| Crystal | Method | Result |
|---|---|---|
| carbon-decorated Σ11(113) boundary in copper (interstitial site no. 1, supercell of 4 base cells) | PET-MAD (a learned potential, grain ang: 18, relaxed ang: 13) | grain boundary segregation energy per defect -0.713 eV; grain-boundary energy γ<sub>GB</sub> 0.0768 J/m2; excess volume per unit grain boundary area 0.206 Å |
| Σ19(331) grain boundary in Cu with substitutional S at the loose site (2-fold supercell) | r²SCAN (our DFT code, relaxing) | grain boundary segregation energy per defect -0.742 eV; excess volume per unit grain boundary area 0.793 Å |
| Ru(10-13) GB with C_i at site 1 | r²SCAN | grain boundary segregation energy per defect -1.16 eV; grain-boundary energy γ<sub>GB</sub> -0.0434 J/m2; excess volume per unit grain boundary area 0.273 Å; RA product 0.386 fΩ m² |
| (11-24) GB in Ru (configuration 2) with interstitial S at site 2 | r²SCAN | grain boundary segregation energy per defect -2.51 eV; grain-boundary energy γ<sub>GB</sub> 0.838 J/m2; excess volume per unit grain boundary area 0.617 Å; RA product 0.7821 fΩ m² |
| Σ17(530) Mo GB with C_Mo at the loose site | r²SCAN | grain boundary segregation energy per defect -2.18 eV; grain-boundary energy γ<sub>GB</sub> 0.863 J/m2; excess volume per unit grain boundary area 0.375 Å; RA product 0.8228 fΩ m² |
| a Σ13(134) grain boundary in Mo with O in hole 2 | r²SCAN (VASP, on a learned potential's structure, mesh ang: 32) | grain boundary segregation energy per defect -2.48 eV; grain-boundary energy γ<sub>GB</sub> 0.366 J/m2 |